DFT results

Crystal; System; Theory; Remark; Result
bare TiSi2 (C54) (001); "reaction HfCp2Me2 → C12H15Hf* + H* (by C-H scission; HfCp2Me2 = bis(cyclopentadienyl)dimethylhafnium), 1.57 nm² cell, gas at 10 Pa"; transition-state theory on optB88-vdW//r2SCAN+rVV10; "r2SCAN+rVV10 missed its lab check on sticking probabilities; a lower, reacted state exists; assumes that the H is carried off; its electronic state is in doubt; other bonds change too; the slab has a lower form"; "log10 of the net rate per site in s⁻¹, ignoring competing reactions (150 °C) 4.1; log10 of the net rate per site in s⁻¹, ignoring competing reactions (250 °C) 4.1; log10 of the net rate per site in s⁻¹, ignoring competing reactions (350 °C) 4.0; log10 of the net rate per site in s⁻¹, ignoring competing reactions (450 °C) 3.9"
gas-phase dissociation Rh(EtCp)(cod) → Rh(EtCp) + cod; cod: 1,5-cyclooctadiene; B2GP-PLYP-D3(BJ)//ωB97X-D3(BJ); not checked against measurements; bond dissociation energy at 0 K 4.29 eV
adsorbate-free Si(100) with buckled Si-Si dimers in a p(2×2) arrangement; "surface Si atom (bonded to 3 Si, and to C of the adsorbate; 0.3 Å below the adsorbate-free surface's top heavy atom) beside intact adsorbed CoCp(CO)2, coverage 0.85 per nm²"; r2SCAN+rVV10; partly dissociated, with a bond stretched by over 18%; "shortest bond length Si-Si 2.36 Å; longest bond length Si-Si 2.37 Å; bond length Si-C (to the adsorbate) 1.91 Å"
a-InGaZnO (In:Ga:Zn = 3:1:2); "O atom (neighbours Ga at 1.86 Å (which has 4 O), Ga at 1.96 Å (4 O), In at 2.27 Å (5 O), In at 2.57 Å (6 O); 2.08 Å from the defect) at an O vacancy (charge 0; the missing O was bonded to 1 In, 2 Ga and 1 Zn; nearest metals In at 1.7 Å, Ga at 2.0 Å, Zn at 2.1 Å, Ga at 2.2 Å and In at 3.7 Å)"; r²SCAN; "such values missed their lab check; a learned potential made the glass; it may ionize in a larger cell"; "quadrupole coupling C_Q of ¹⁷O 5.09 MHz; field-gradient asymmetry η 0.15"